{"formula": "trigonal strontium digermanide(10-11) slab", "xc": "r²SCAN+rVV10", "surface energy [J/m2]": 0.83}
{"formula": "AlNOZn", "sg": "Pmn2_1, no. 31", "xc": "DD-RSH-CAM with spin-orbit coupling", "calculated band gap [eV]": 4.69}
{"formula": "SnYZr2(111) slab", "sg": "Fm-3m, no. 225", "xc": "r2SCAN", "remark": "perhaps lowered by a distortion", "surface energy [J/m2]": 1.00}
{"formula": "Ho2Mg", "sg": "Cmcm", "xc": "r²SCAN+rVV10, for the best-conducting or the mean polarisation", "remark": "above a zero of ε1 at 1.33 eV that is too damped to count", "energy of the lowest plasmon for the best-conducting or the mean polarisation [eV]": 11.93}